DFT results

crystal & symmetry & system & functional & work function φ [eV] \\
\hline
titanium monosilicide(100) surface & Cmmm & 9.0 Å film & v2-sregTM & 3.94 \\
AuScBa(100) surface & P4/nmm & 12.0 Å film & GGA-PBEsol & 2.64 \\
In$_{2}$V$_{3}$HfC$_{2}$(11$\bar{2}$0) surface & P3m1 & 7.6 Å film & r2SCAN+rVV10 & 3.74 \\
Zn$_{2}$RuHf$_{3}$(110) surface & P4/mmm & 6.9 Å film & HSE & 4.39 \\